With DFT-r2SCAN, we obtain for PdLaSb [F4̄3m] a highest longitudinal piezoelectric stress constant of 0.27 C m⁻², a d33,max of 4.7 pC/N, a piezoelectric voltage coefficient g33 along the direction of its maximum of 27.5 mV m/N, a highest piezoelectric charge constant in shear of 8.1 pC/N, a hydrostatic piezoelectric coefficient dh of 0.0 pC/N and a largest squared coupling factor of the longitudinal thickness mode of 0.4 %.
With DFT-r2SCAN, we obtain for Fe₆Co₇Ni₁₀Si₇O₄₀ [Cm] a highest longitudinal piezoelectric stress constant of 0.21 C m⁻², a d33,max of 1.0 pC/N, a highest piezoelectric charge constant in shear of 2.2 pC/N, a hydrostatic piezoelectric coefficient dh of 0.4 pC/N and a largest thin-film transverse piezoelectric coefficient e31,f of 0.15 C m⁻².